[GGA-PBEsol] BaCo₂Sb₂ (space group I4/mmm, #139): formation energy per atom = -0.4 eV atom⁻¹
[r²SCAN] La₂Lu₃ZrGa₄ (space group C222, #21): formation energy per atom = -0.5 eV atom⁻¹
[LDA] ScGe2SbSe4S (space group Cm) (remark: doubtful: it includes the strain energy of another functional's geometry): formation energy per atom = -0.6 eV atom⁻¹
[AM05] MgZnGa (space group P6₃/mmc, #194): formation energy per atom = -0.1 eV atom⁻¹
[vdW-DF3-opt2] V₄CP₂N (space group P3̄m1, #164): formation energy per atom = -0.9 eV atom⁻¹
[GGA-PBEsol] Pd₄SO₃ (space group I4̄2m, #121): formation energy per atom = -0.5 eV atom⁻¹
[RPA@r2SCAN] ScSeH (space group P-6m2): formation energy per atom = -1.4 eV atom⁻¹
[BEEF-vdW] InAl₄P₄N (space group R3m, #160): formation energy per atom = -0.5 eV atom⁻¹